HSE06 gives Mg₂SeS (space group R3m) a calculated band gap Eg of 3.73 eV.

r2SCAN predicts that SnSr₂S₄ (space group Ama2) has a bulk modulus B0 of 35 GPa.

r2SCAN predicts that Sr₄PI₅ (space group C2/m) has a crystal density of 4.05 g/cm³, a decomposition energy (negative if stable) of 8 meV atom⁻¹ and a crystal binding energy relative to isolated atoms of 3.54 eV per atom.

r²SCAN+DMFT at 600 K gives NiBi₂O₆ (space group P4₂/mnm) a DMFT fractional weight of one magnetic ion species in the states at the poorer gap edge of 0.00 %.

G0W0 from r²SCAN (with r²SCAN's spin-orbit coupling added) gives LaAs₅O₉ (space group Cm) a calculated direct QP gap (G₀W₀+SOC) of 3.57 eV and a smallest vertical gap minus band gap by single-shot GW including spin-orbit effects of 0.05 eV.

HSE06+D3 gives MgCd2ZnTe4 (space group I-4) a net magnetic moment μ of 0.00 μB/atom.

r²SCAN+rVV10 predicts that Mg₃BO₅H₂F (space group Pm) has a calculated band gap Eg of 4.51 eV.

r2SCAN predicts that FeMnY₂O₆ (space group P2₁/c) has a calculated band gap Eg of 0.00 eV.

r2SCAN gives CdAg₂GeTe₄ (space group I4̄) a bulk modulus B0 of 43 GPa.

r²SCAN, at 300 K with vibrations predicts that AlNb₃C₂ (space group P6₃/mmc) has an equilibrium volume at 300 K (r2SCAN + phonons) of 13.55 Å³/atom.

r2SCAN predicts that a (111)-oriented BeTi surface (space group Pm3̄m) has a surface energy σ of 2.74 J m⁻².

r2SCAN predicts that the (130) surface of LaNiIn4 (space group Cmcm) (no spin) has a vacuum work function of 4.12 eV.

r2SCAN predicts that MnGa2S4 (space group I-4) has a modulus of rigidity of 24 GPa and an elastic modulus (E) of 62 GPa.

r2SCAN predicts that Co₂Sm₃Ge₄ (space group C2/m) has a crystal density of 8.04 g/cm³, a decomposition energy (negative if stable) of 27 meV atom⁻¹ and a N(EF) of 0.46 per eV per atom.

AMSET (on r²SCAN's bands) predicts that LaAsP₄ (space group P2₁/m) has an electron mobility in the cell of 125.9 cm² V⁻¹ s⁻¹ and a hole mobility in the cell of 34.0 cm² V⁻¹ s⁻¹.

r2SCAN gives a (112̄3)-oriented Al₃IrZr₂ surface (space group R3̄m) a vacuum work function of 4.04 eV.